Calculated properties

At the MACE-MPA-0 (machine-learned potential) level, AlPdYZn (F-43m, No. 216) (on the lattice of ScPdZnAl) shows a lowest zone-center optical phonon frequency (negative if imaginary) of 115.5 cm^-1.
According to RPBE, AuNa2P (Cmcm, No. 63) (+0.5% uniaxial strain along [001]) has a theoretical bandgap energy of 0.42 eV.
According to rev-vdW-DF2, BiO6Sr2Ta (Pmm2, No. 25) has an enthalpy of formation of -2.61 eV/atom.
According to PBE, ScGaN2 (R-3m) (+0.5% biaxial strain in the (10-10) plane) has an out-of-plane strain ε⊥ for the (10-10) orientation of -0.395 %.